- hexagonal Ni$_{2}$In (P6$_{3}$/mmc): DFT-PBEsol lattice constant a 4.250 Å, lattice constant c 5.164 Å, density 9.546 g/cm³, mean distance to the nearest neighbour 2.497 Å; vs experiment: a = 4.2 Å (NiAs type)
- HfSnO$_{4}$ (P$\bar{4}$m2), at 10 GPa: DFT-PBEsol volume 11 Å³ per atom